First-principles data

ordered MoSeTe0.5S0.5, 2D sheet, in-plane ε_xx = ε_yy = +0.75% by DFT (PBE) -> vacuum work function 5.0 eV